DFT results

With a collision-limit estimate on ωB97M-V//PBE0-D3(BJ), we obtain for the gas-phase reaction Re(CO)4 → Re(CO)3 + CO (remark: not checked against measurements) a maximum possible log10 k∞ at 200 °C, k∞ in s⁻¹ of -3.4, a maximum possible log10 k∞ at 300 °C, k∞ in s⁻¹ of 0.4 and a maximum possible log10 k∞ at 400 °C, k∞ in s⁻¹ of 3.1.
With RPBE, we obtain for O at the Σ11 (113)[1-10] symmetric tilt grain boundary in fcc Cu (one solute atom per 0.85 nm²) (remark: the same calculation in r2SCAN missed its lab check) a segregation energy at the most stable site, relative to an interstitial site in bulk Cu (negative = favorable segregation) of -0.58 eV.
With HSE06 on r2SCAN geometries, we obtain for an O atom (bonded to 4 In; 2.35 Å from the defect) at interstitial H (charge -1; as H on metal; nearest metals In at 1.8 Å, In at 2.0 Å, Ga at 2.8 Å, In at 3.0 Å and Ga at 3.1 Å) in amorphous In-Ga oxide (In:Ga = 3:1) (remark: such values missed their lab check; a learned potential made the glass; usually not the lowest form at this charge; the sign means little, as η is near 1) an electric quadrupole coupling constant C_Q of the O-17 nucleus of 3.15 MHz.
With HSE06-D3(BJ)//r2SCAN+rVV10, we obtain for the reaction Ge-H* + Ru(tmm)(CO)3 → Ge-Ru(CO)3(tmm·H)* (Ru(tmm)(CO)3 = tricarbonyl(trimethylenemethane)ruthenium) on H-terminated Si0.5Ge0.5(100)-(2×1) (one H per dimer atom) (1.22 nm² cell) (remark: r2SCAN+rVV10 missed its lab check on barriers; from a constrained structure, not a true saddle; one random arrangement of the alloy) an Ea from the adsorbed state of 1.37 eV and a ΔETS (vs. separated reactants) of 0.82 eV.